Computed values

r²SCAN gives the (21-34) surface of In6SbO12 (space group R-3) (ending in InO3 over In4SbO6) a specific surface energy of 1.2 J/m2.